Calculated properties

* Be2ZnCdSe4 (#7): DFT (PBEsol) highest zone-centre vibration of the computed cell 512.8 cm⁻¹, energy of mixing from BeZnSe2 and BeCdSe2 in the Pna21 structure 5.302 meV/atom, hole mass (harmonic mean over directions) 0.387 m_e
* Sr2Sn4SbAs3 (#8): r2SCAN meta-GGA highest zone-centre vibration of the computed cell 184.8 cm⁻¹, energy of mixing from SrSn2Sb2 and SrSn2As2 in the R-3m structure 10.70 meV/atom
* LuScS2BrCl (Pmm2): optB88-vdW highest zone-centre vibration of the computed cell 353.1 cm⁻¹, energy of mixing from LuScS2Br2 and LuScS2Cl2 in the Pmm2 structure 6.399 meV/atom
* iron germanide (#221): MACE-MPA-0 (machine-learned potential) highest zone-centre vibration of the computed cell 269.9 cm⁻¹
* InAl2GaBAs5 (#8): HSE06 hybrid DFT highest zone-centre vibration of the computed cell 604.1 cm⁻¹, energy of mixing from InAl2B2As5 and InAl2Ga2As5 in the Imm2 structure 18.09 meV/atom
* CsHO (#36): DFT (PBEsol) (remark: doubtful: it relaxed to a cell whose proportions differ from the given one's by over 8%) highest zone-centre vibration of the computed cell 3314 cm⁻¹
* LaCr2Ge2C (P4/mmm): HSE06 hybrid DFT (remark: doubtful: the cells may be in different spin or electronic states, so their differences needn't come from the stated change) highest zone-centre vibration of the computed cell 542.8 cm⁻¹
* SrCaGaSbO6 (I-4): r2SCAN meta-GGA highest zone-centre vibration of the computed cell 783.2 cm⁻¹
* Ba3CaBiTe2Br (#71): HSE06 hybrid DFT highest zone-centre vibration of the computed cell 141.9 cm⁻¹
* TaIrCoAl (R3m), -3% biaxial strain in the (110) plane, other dimensions held: MACE-MPA-0 (machine-learned potential) highest zone-centre vibration of the computed cell 338.8 cm⁻¹, energy relative to the unstrained cell 47.98 meV/atom, mean in-plane stress, positive in tension -19.68 GPa
* RbTlHgS2 (#13): r2SCAN meta-GGA highest zone-centre vibration of the computed cell 353.3 cm⁻¹
* HfNb4 (#69): PET-MAD-S 1.6 (machine-learned potential) highest zone-centre vibration of the computed cell 190.7 cm⁻¹
* Ti3NbPdPt (#139): PET-OMAD-S (machine-learned potential) highest zone-centre vibration of the computed cell 276.9 cm⁻¹
* KRbLi2Te2 (#99): DFT (PBEsol) highest zone-centre vibration of the computed cell 326.6 cm⁻¹
* pyrite-type germanium dioxide: rigid-ion Morse (force field) highest zone-centre vibration of the computed cell 915.5 cm⁻¹
* KHg2GaSe4 (I-4): HSE06 hybrid DFT highest zone-centre vibration of the computed cell 225.9 cm⁻¹
* zinc-blende GaBi (F-43m): optB88-vdW (remark: doubtful: the pseudopotential, basis or grid may have caused an error) highest zone-centre vibration of the computed cell 160.0 cm⁻¹
* normal spinel magnesium orthotitanate (#227): DFT (PBEsol) highest zone-centre vibration of the computed cell 766.5 cm⁻¹
* CsAcSeS (#10): r2SCAN+D3(BJ)-ATM highest zone-centre vibration of the computed cell 220.2 cm⁻¹, energy of mixing from CsAcS2 and CsAcSe2 in the R-3m structure 8.695 meV/atom
* Pb3CdTe3S (Pmmm): r2SCAN meta-GGA highest zone-centre vibration of the computed cell 180.5 cm⁻¹
* Mg3NiO4 (#221), +1.5% uniaxial strain along [110]: MACE-MPA-0+D3(BJ) (machine-learned potential) highest zone-centre vibration of the computed cell 532.6 cm⁻¹, energy relative to the unstrained cell 1.784 meV/atom, uniaxial stress, positive in tension 4.053 GPa
* LuScTi2O7 (C2): r2SCAN meta-GGA highest zone-centre vibration of the computed cell 865.9 cm⁻¹, energy of mixing from Lu2Ti2O7 and Sc2Ti2O7 in the C2/m structure 2.226 meV/atom
* RaBaSrSe3 (#12): HSE06 hybrid DFT highest zone-centre vibration of the computed cell 164.6 cm⁻¹, energy of mixing from RaSr2Se3 and RaBa2Se3 in the P-3m1 structure 10.25 meV/atom
* gallium phosphide (#136): HSE06 hybrid DFT highest zone-centre vibration of the computed cell 401.6 cm⁻¹
* LaAu2ZnSn (#22): MACE-MPA-0 (machine-learned potential) highest zone-centre vibration of the computed cell 164.5 cm⁻¹
* Ag6N2O6SeS (#146): r2SCAN meta-GGA highest zone-centre vibration of the computed cell 995.6 cm⁻¹, energy of mixing from Ag3NO3Se and Ag3NO3S in the R3c structure 1.986 meV/atom
* K3RbSn2As4 (#8): MACE-MPA-0 (machine-learned potential) highest zone-centre vibration of the computed cell 210.7 cm⁻¹
* NiPtAu2 (#10): MACE-MPA-0 (machine-learned potential) highest zone-centre vibration of the computed cell 190.7 cm⁻¹, energy of mixing from PtAu and NiAu in the R-3m structure -11.21 meV/atom
* Ir2SeSF2 (#6): r2SCAN+D3(BJ) highest zone-centre vibration of the computed cell 448.8 cm⁻¹, energy of mixing from IrSF and IrSeF in the R3m structure 0.120 meV/atom
* Cd6Te3S2Se (#8): DFT (PBEsol) highest zone-centre vibration of the computed cell 262.6 cm⁻¹, energy of mixing from Cd6S5Se and Cd6Te5Se in the P31m structure 16.13 meV/atom
* Ca4TiSiO8 (#65): DFT (PBEsol) highest zone-centre vibration of the computed cell 883.5 cm⁻¹
* Sn3SSe2 (#12): DFT (PBEsol) highest zone-centre vibration of the computed cell 178.4 cm⁻¹